DFT results

r2SCAN+rVV10 run on C2/m niobium ditelluride (20-1)/Pm-3m YbIn (100) interface finished: interfacial work of separation = 1.77 J/m², d_min (film–substrate) = 2.95 Å, ΔΦ (NbTe₂ relative to YbIn) = 2.18 eV
r²SCAN run on 4H-SiC (0001)/iridium interface finished: energy per unit interface area = 0.16 J/m²
r2SCAN+rVV10 with HSE06 band edges run on Fd-3m germanium (100)/Fm-3m barium sulfide (100) heterojunction finished: barrier height for holes going from Ge to BaS = 1.75 eV, barrier height for electrons going from BaS to Ge = -0.65 eV
HSE06 + SOC run on germanium–Al₀.₁₈₇₅Ga₀.₈₁₂₅As₀.₅₆₂₅P₀.₄₃₇₅ heterointerface on GaAs(110) (remark: this method failed a lab check: barrier for electrons) finished: barrier height for electrons going from Ge to Al₀.₁₈₇₅Ga₀.₈₁₂₅As₀.₅₆₂₅P₀.₄₃₇₅ = 0.244 eV
r2SCAN+rVV10 with HSE06 band edges run on R-3m GST124 (0001)/Fd-3m silicon (111) heterojunction finished: barrier height for holes going from GeSb₂Te₄ to Si = 0.55 eV
r2SCAN+rVV10 with HSE06 band edges run on I-4 zinc aluminum selenide (100)/R3m molybdenum disulfide (0001) heterojunction finished: barrier height for holes going from ZnAl₂Se₄ to MoS₂ = -1.65 eV, barrier height for electrons going from MoS₂ to ZnAl₂Se₄ = 0.17 eV
r2SCAN+rVV10 run on Cmcm FeAl₆ (100)/I-42d silver indium sulfide (101) interface finished: d_min (film–substrate) = 2.30 Å, interface dipole Δ = -0.87 eV
r2SCAN+rVV10 run on P4mm BaTiO3(100) on Cmc21 Cs2S3(010) finished: interfacial work of separation = 0.72 J/m², d_min (film–substrate) = 2.64 Å, interface dipole Δ = 2.60 eV
r²SCAN run on ZrNi3 on 6H-SiC(000-1) finished: energy per unit interface area = 0.93 J/m²
r2SCAN+rVV10 with HSE06 band edges run on Pm-3m YAg (100)/P4/nmm strontium hydride chloride (001) Schottky contact (remark: this method failed a lab check: a barrier's change between two metals on one substrate) finished: ΦBn = 0.69 eV, ΦBp = 4.35 eV
HSE06 run on CoSi₂(001) contact on Si₀.₅Ge₀.₅(001) with Sb at the Ge or Si site of the interface, at a coverage of 1.62 × 10¹⁴ atoms cm⁻² (remark: a nearly equal site gives another shift; the contact is strongly strained; an idealized interface; the same calculation in r2SCAN failed its lab check) finished: E(solute at interface) − E(solute in bulk Si₀.₅Ge₀.₅) = -0.66 eV, E(solute at interface) − E(solute in bulk CoSi₂) = -0.54 eV, energy change on moving the impurity from the interior of Si₀.₅Ge₀.₅ to the interior of CoSi₂ = -0.12 eV
a dielectric-dependent hybrid + SOC run on PbHfₓSn₁₋ₓO₃ (x = 0.5)–lead hafnate heterointerface on La₀.₅Bi₀.₅InO₃(001) (remark: this method failed a lab check: barrier for electrons) finished: barrier height for electrons going from PbHf₀.₅Sn₀.₅O₃ to PbHfO₃ = 0.202 eV
r2SCAN+rVV10 run on indium (101) bonded to baddeleyite-type hafnium oxide (−111) (remark: this method failed a lab check: a work of adhesion's change between two substrates) finished: interfacial work of separation = 0.58 J/m², work of adhesion (capped at twice the metal surface energy) = 0.58 J/m², Young's contact angle = 83 degrees
r2SCAN+rVV10 run on Pca2₁ hafnium oxide (100)/Fm-3m zirconium nitride (100) interface (remark: this method missed its lab check) finished: static dielectric constant κ of the film's parent bulk crystal perpendicular to the interface = 18.5, clamped-ion bulk permittivity of the film material in the film thickness direction = 4.67
r2SCAN+rVV10 run on P6₃/mcm pentatitanium trisilicide (10-10)/C2/m arsenic telluride (001) interface (remark: this method failed a lab check: work of separation) finished: interfacial work of separation = 3.10 J/m²
r2SCAN with HSE06 band edges run on aluminum antimonide (001)/trimolybdenum phosphide interface (remark: this method failed its lab check) finished: ΦBn = 1.07 eV, ΦBp = 0.50 eV
r2SCAN+rVV10 run on Mg(0001) on Ta2O5(100) (B-type pentoxide structure) finished: interfacial spacing d = 1.81 Å
r²SCAN run on interfacial Zn occupying the Ga site at the Au(001)/GaAs(001) contact, at a coverage of 1.56 × 10¹⁴ atoms cm⁻² (remark: an idealized interface; this method failed its lab check on Si and Ge) finished: E(solute at interface) − E(solute in bulk GaAs) = -0.68 eV, ΔSBH for electrons (doped − undoped) = 0.05 eV
r²SCAN run on a-ZrO₂ with a crystalline Ta₃Tc overlayer, with 2 interfacial O atoms per nm² (remark: a learned potential made the glass; this method failed its lab check) finished: WF_eff = 3.885 eV
HSE06 + SOC run on In0.6875Al0.3125As/Al0.5625Ga0.4375As0.4375Sb0.5625 on InP(001) finished: barrier height for electrons going from In₀.₆₈₇₅Al₀.₃₁₂₅As to Al₀.₅₆₂₅Ga₀.₄₃₇₅As₀.₄₃₇₅Sb₀.₅₆₂₅ = 0.787 eV, barrier height for holes going from In₀.₆₈₇₅Al₀.₃₁₂₅As to Al₀.₅₆₂₅Ga₀.₄₃₇₅As₀.₄₃₇₅Sb₀.₅₆₂₅ = -0.341 eV, computed band gap of In₀.₆₈₇₅Al₀.₃₁₂₅As = 1.003 eV, computed band gap of Al₀.₅₆₂₅Ga₀.₄₃₇₅As₀.₄₃₇₅Sb₀.₅₆₂₅ = 1.449 eV
r2SCAN+rVV10 run on Pm-3m LaMg(110) on F-43m ErAuSn(110) finished: d_min (film–substrate) = 2.71 Å, interface dipole Δ = -0.71 eV
r²SCAN run on diamond (110)/diplatinum silicide interface finished: energy per unit interface area = 4.17 J/m²
r²SCAN run on β-Ga₂O₃ (001)/VNi₃ interface finished: energy per unit interface area = 1.93 J/m²
r2SCAN+rVV10 with HSE06 band edges run on CuZn (110) bonded to Sr-terminated strontium hafnate (101) finished: ΦBn = 2.48 eV
r²SCAN run on gallium nitride (0001)/niobium carbide interface finished: energy per unit interface area = -0.12 J/m²
r2SCAN+rVV10 run on α-In₂Se₃ monolayer (tetrahedral indium down)/vanadium diselenide finished: work of adhesion W_adh for rigid separation = 0.244 J/m², height of the monolayer above the substrate surface = 3.46 Å, work function Φ of the contact = 5.225 eV, sheet-induced vacuum level shift = 1.250 eV
r2SCAN+rVV10 run on Pca2₁ hafnium oxide (110)/Fm-3m palladium (111) interface (remark: this method missed its lab check) finished: film electronic permittivity (out-of-plane) = 4.78
r2SCAN+rVV10 run on platinum (001) bonded to Zr-terminated strontium zirconate (101) finished: interfacial spacing d = 2.17 Å
r²SCAN run on a-HfO₂ with a crystalline Ti₃AlC₄ overlayer, with 7 interfacial O atoms per nm² (remark: a learned potential made the glass; this method failed its lab check) finished: WF_eff = 4.002 eV
r²SCAN run on a-Al₂O₃ with a CdCr overlayer (remark: a learned potential made the glass) finished: work function of the separated electrode = 3.906 eV, work of adhesion Wad for rigid separation = 0.848 J/m²
r2SCAN+rVV10 with HSE06 band edges run on P4₂/mnm tantalum dioxide (100)/Fm-3m magnesium oxide (100) Schottky contact (remark: this method failed a lab check: a barrier's change between two metals on one substrate) finished: ΦBn = 2.90 eV, ΦBp = 3.79 eV
r2SCAN+rVV10 with HSE06 band edges run on I4/mmm Ca4P2O(110) on Pnma Sb2Se3(100) finished: barrier height for holes going from Ca₄P₂O to Sb₂Se₃ = 0.82 eV, barrier height for electrons going from Sb₂Se₃ to Ca₄P₂O = 1.51 eV